DFT results

crystal  space group  system  functional  calculated minimum vertical band gap [eV]
Cd2HgSe2Te  Imm2  (010) surface, 11.1 Å film  HSE12+SOC  1.638
half-Heusler ThRhSb(110)  -  11.7 Å film  r2SCAN+SOC  0.266
InAlAsSb  R3m  -  HISS  0.633
CsO4Br(001)  I41/amd  11.1 Å film  HSE06  5.962